First-principles data

At the r2SCAN level, SrCuScSeS2 [Cmcm, #63] shows a highest polar LO phonon frequency of 327 cm⁻¹.